DFT results

Crystal, Symmetry, System, Functional, Remark, Result
Ga2GeSiO7, Cm, "(010) slab, 4.1 Å film", DFT-PBE, -, calculated VBM–CBM gap 0.59 eV
InCu2LaO4, C2/m, "(010) slab, 3.6 Å film", DFT-PBE, -, surface energy σ 0.50 J m⁻²
delafossite CuYO2, R-3m, "(11-20) slab, 3.5 Å film", DFT-PBEsol, -, ⟨dNN⟩ 1.869 Å; height difference between the highest and lowest nuclei in the film 1.870 Å; minimum interatomic distance 1.789 Å
TiGeSi, Fdd2, "neutral H_i, 36-atom cell, from the pure elements", vdW-DF-C09, doubtful: it includes the strain energy of another functional's geometry, E_form 0.26 eV